| Compound | Case | Functional | Remark | Shift of the valence band maximum on doping, referenced to the host atomic cores [eV] | Remaining spectral weight at the top of the valence band [%] | Zn character of the VBM [%] | Shift of the conduction band minimum on doping, referenced to the host atomic cores [eV] | Spectral weight retained by the conduction band edge [%] | Proportion of the CBM wavefunction residing on Zn [%] |
|---|---|---|---|---|---|---|---|---|---|
| Ge (Fd-3m) with Zn on 0.781% of the Ge sites (3.4×10²⁰ cm⁻³) | periodic array of neutral dopants, at the undoped r2SCAN lattice, no spin-orbit coupling, conduction band edge taken at L | TASK on r²SCAN geometries | not checked against measurements | 0.141 | 89 | 3.1 | 0.044 | 97 | 0.2 |